Calculated properties

[r2SCAN meta-GGA] rhombohedral LaLuPS (No. 160): heat of formation = -2.10 eV per atom
[MACE-MPA-0 (machine-learned potential)] Mg3IrGa3Ge2 (P-62m): volume per atom = 18.1 Å³ per atom
[HSE06 hybrid DFT] cubic TaCu2In (No. 225), in the TaOs2In lattice (remark: without LO-TO splitting): top zone-centre optical mode = 167 cm⁻¹
[MS-B86bl] tetragonal TaIrCoAl (No. 99): density of states N(E) averaged over approximately E_F ± 0.2 eV = 0.572 states/eV per atom, average v_F = 4.922 10⁵ m/s
[HSEsol] tetragonal Nb7W (No. 139): computed E_gap = 0.00 eV
[DFT (PBEsol)] cubic Ba2RuH6 (No. 225): heat of formation = -0.61 eV per atom
[DFT-LDA] monoclinic ordered In0.75Ga0.25Te0.5Se0.5 (No. 8): heat of formation = -0.39 eV per atom
[DFT-LDA] rhombohedral Pb5SiC2 (No. 160): heat of formation = 0.93 eV per atom
[PBEsol+U] orthorhombic CdPbGeO4 (No. 26): density of states N(E) averaged over approximately E_F ± 0.4 eV = 0.126 states/eV per atom
[PBEsol+U+D3] Cu2GaAlO4 (P-3m1) (remark: doubtful): hole effective mass (harmonic mean over directions) = 2.901 m₀
[SevenNet-l3i5+D3(BJ) (machine-learned potential)] tetragonal CsN3 (No. 123): heat of formation = -0.28 eV per atom; vs experimental value: CsN3 (I4/mcm): formation enthalpy = -9.92 kJ/mol
[HSE06 hybrid DFT] Ba2SrPbPt2O6 (Cm), +1.6% biaxial strain in the (010) plane: computed minimum direct band gap = 2.091 eV, E(ε) − E(0) = 4.482 meV per atom, half-trace of the in-plane stress tensor (compression negative) = 2.590 GPa